formula  symmetry  case  functional  theoretical band gap [eV]
CaCu2InS4  #121  -  BEEF-vdW  0.00
kesterite CZTS  -  -  DFT-HSE06  1.43
SrMgSeTe  R3m  -  PBEsol+D3(BJ)  1.73
Mg2OS  Pmmn  +1.6% biaxial strain in the (001) plane, other dimensions held  r2SCAN+D3(BJ)  3.91
Ga3AlSb3N  Pmm2  -  DFT-HSE06  0.00
Al4AsSb3  #156  -  AM05  0.27
Mg2Cd2Zn2Se5S  C2  -  DD-r2SCANH  2.96
BrI2K2Na  #71  -  DFT-HSE06  4.97